[MACE-MPA-0 (machine-learned potential)] silver strontium lead oxide Ag4SrPbO4 (C2): B0 = 35 GPa
[PBEsol] RbAuS2 (Pmmm), on the lattice of KAuS2 (remark: doubtful): ε(0) = 8.7
[PBEsol] Fe2Sb2O7 (C2/m) (remark: not the ground state): lowest Γ-point phonon frequency excluding acoustic modes (imaginary reported as negative) = -65.15 1/cm
[MACE-MPA-0 (machine-learned potential)] MgNiO2 (I41/amd), +1% biaxial strain in the (001) plane (remark: not the ground state): mean atomic volume = 9.7 Å3/atom
[rev-vdW-DF2] HfTaCoNi intermetallic (Amm2): mean atomic volume = 14.9 Å3/atom
[PET-OMat-S (machine-learned potential)] Ag3NbS2TeSe (Cm): arithmetic mean of the Voigt and Reuss shear moduli = 11.58 GPa, VRH Young's modulus = 29.64 GPa, maximum phonon frequency at Γ (simulation cell) = 381.6 1/cm, polycrystalline Poisson's ratio ν (Hill average) = 0.280, isotropic aggregate VP = 2.804 km/s, shear sound speed (polycrystalline) = 1.551 km/s
[r2SCAN] HfNbWAl9 intermetallic (Fmm2) (remark: doubtful): λep = 0.096, electron mean free path at 300 K = 21.68 nm
[PET-OMat-S (machine-learned potential)] Sc2RuGa intermetallic (P4/mmm), at 1.5 GPa (remark: without LO-TO splitting): maximum zone-center phonon frequency (no LO-TO splitting) = 313 1/cm
[r2SCAN] magnesium cadmium zinc oxide MgCd2Zn2O5 (R3m): hole eff. mass (directional harmonic avg.) = 0.612 m₀
[r2SCAN] BeZnTe2 (R3m), +1.2% biaxial strain in the (0001) plane: mean atomic volume = 26.1 Å3/atom
[r2SCAN] copper zinc aluminum telluride CuZn2AlTe4 (I-42m): lowest Γ-point phonon frequency excluding acoustic modes (imaginary reported as negative) = 59.75 1/cm, average lattice thermal conductivity at 300 K = 11.36 W/(m·K), lattice thermal conductivity perpendicular to the c axis at 300 K = 11.38 W/(m·K), c-axis component of the lattice thermal conductivity tensor at 300 K = 11.32 W/(m·K), Tr(κL)/3 at 300 K with zero isotopic mass variance = 11.68 W/(m·K)
[HSE06] copper silicide Cu2Si (R-3m): formation enthalpy = 0.05 eV/atom